HSE06-D3(BJ)//r²SCAN+rVV10 run on (2×1) Si(100) with one chlorine atom chemisorbed on each atom of the surface dimers, etch step Cl(g) → Cl (on the site's own Si), with the surface's Ge-Si parted (the first reaction of Cl• near the Si-Si back bond of (*Ge)(*Si)SiCl2; once the site has reacted with 1 Cl2; Ge in place of one of the site's Si neighbours), 1.18 nm² surface cell (remark: this method missed its lab check on barriers; another bond may react more easily; includes the strain of a crowded layer; its electronic state is in doubt; semilocal DFT tends to lower or remove radicals' barriers) finished: activation barrier (from the adsorbed state) = 0.15 eV, reverse barrier = 2.41 eV
HSE06 (relaxed in HSE06) run on Cl occupying the oxygen site in underdense a-InGaZnO4 (ρ = 4.75 g cm⁻³), mean value over the sites (remark: a learned potential made the glass; not checked against measurements; the sites that gave a value needn't be typical) finished: Fermi level, counted upwards from the conduction band minimum, at which the ion takes two electrons and parts into a neutral O vacancy and a distant ion (charge +1) = -0.10 eV
r²SCAN with HSE06 band edges run on Al3YN4 (Cm, #8), platinum atom occupying an aluminum lattice site, alloy with ordered site occupancy, 2a crystallographic site with 4 adjacent nitrogen atoms, 1.95 Å away on average (remark: spin-orbit coupling matters here, and is left out; less sure for a partly filled d or f shell; a charge may not be stable; the host's gap may be too narrow) finished: transition level above valence band (-1/-2) = 2.62 eV, transition level below conduction band (-1/-2) = 1.09 eV, transition level above valence band (-2/-3) = 2.78 eV, transition level below conduction band (-2/-3) = 0.93 eV
r²SCAN run on AlSb (F-43m), Ge on Al's site at the Al core of the 90° Shockley partial, Burgers vector 1/6⟨112⟩, line along ⟨110⟩, glide plane (111), core structure: glide set, with the double-period reconstruction, one defect per 17.5 Å of line finished: distance from Ge to its nearest atom (at the core, charge +1) = 2.62 Å, Löwdin charge of Ge (at the core, charge +1) = -0.11 e, distance of its best site from the core's centre (charge +1) = 3.1 Å, excess Voronoi volume of its best site in the clean core (charge +1) = 1.4 %
r²SCAN run on zinc-blende InP (F-43m), C on P's site next to Si on In's site, in its lowest form at each charge finished: relaxation volume (charge 0) = -42.3 Å³, slope of the formation energy with tensile biaxial strain in the (001) plane (charge 0) = 164 meV/%, slope of the formation energy with tensile strain under uniaxial stress along [110] (charge 0, minimum over orientations) = 72 meV/%, slope of the formation energy with tensile strain under uniaxial stress along [110] (charge 0, maximum over orientations) = 91 meV/%
PBEsol on rescaled r²SCAN geometries run on TiSi2 (Fddd, #70), free-standing [100] nanowire (d = 2.03 nm), axes chosen so that a < b < c, 111-atom Ti37Si74 repeat unit, axial transport at 300 K (remark: not checked against measurements) finished: ballistic conductance (Fermi level shifted by -0.2 eV) = 22.0 G₀, ballistic conductance (Fermi level shifted by -0.1 eV) = 21.1 G₀, ballistic conductance (Fermi level shifted by +0.1 eV) = 20.2 G₀, ballistic conductance (Fermi level shifted by +0.2 eV) = 18.9 G₀
HSE06 on r²SCAN+rVV10 geometries run on orthorhombic Pbcn Hf0.5Zr0.5O2, on a (011) polar-phase template at +3% epitaxial strain, in its own energetically favored orientation, one Hf16Zr16O64 quasirandom configuration (remark: not checked against measurements) finished: highest filled level relative to the polar Pca21 film's (aligned at the anions) = -0.29 eV, lowest empty level relative to the polar Pca21 film's (aligned at the anions) = 0.01 eV
r²SCAN run on Ru (P63/mmc, #194), substitutional potassium atom finished: Bader charge of K = 0.49 e, magnetic moment of K = 0 μB, relaxation volume = 8.9 Å³, shortest K-Ru distance = 2.75 Å
G0W0@ωB97X-D3(BJ)//ωB97X-D3(BJ) run on gaseous Sn(tBu)(NMe2)2, name: (tert-butyl)bis(dimethylamido)tin (remark: not checked against measurements) finished: binding energy of occupied level 1 (counted from the highest, with levels of like energy grouped) = 6.8 eV, binding energy of occupied level 2 (counted from the highest, with levels of like energy grouped) = 7.5 eV, binding energy of occupied level 3 (counted from the highest, with levels of like energy grouped) = 8.0 eV, binding energy of occupied level 4 (counted from the highest, with levels of like energy grouped) = 8.2 eV, binding energy of occupied level 5 (counted from the highest, with levels of like energy grouped) = 8.9 eV, binding energy of occupied level 6 (counted from the highest, with levels of like energy grouped) = 9.2 eV
r²SCAN+rVV10 run on amorphous HfO2 with 6.7 OH groups/nm², surface O atom (bonded to H and 3 Hf; 2.5 Å below the adsorbate-free surface's top heavy atom) beside intact adsorbed SiMe2Cl2, θ = 0.84 nm⁻² (remark: one small patch, and a learned potential made the glass; at best metastable, as a reacted form is lower; a bond of the surface opens) finished: bond length O-H = 0.96 Å, shortest bond length O-Hf = 2.10 Å, longest bond length O-Hf = 2.37 Å
r²SCAN on HSE06 geometries run on β-Si3N4, boron atom occupying a silicon lattice site adjacent to a silicon-on-nitrogen antisite defect, charge +1, spin 1/2, on the N site with 3 Si at a mean 1.73 Å, about C1 symmetry, nucleus: N with 1 B at 1.51 Å and 2 Si at 1.74 to 1.75 Å, 2.78 Å from the atom with the most spin finished: quadrupole coupling eQVzz/h of ¹⁴N = -1.82 MHz, net spin on the atom (in its Voronoi cell) = 0.124 electrons
ωB97M-V//ωB97X-D3(BJ) run on vapor-phase conversion of In(CH3)3 and CF3 into In(CH2)(CH3)2 and CHF3 by an abstraction mechanism finished: Eckart tunneling factor at the highest transition state (100 °C) = 6.1, Eckart tunneling factor at the highest transition state (200 °C) = 3.1, Eckart tunneling factor at the highest transition state (300 °C) = 2.2, Eckart tunneling factor at the highest transition state (400 °C) = 1.8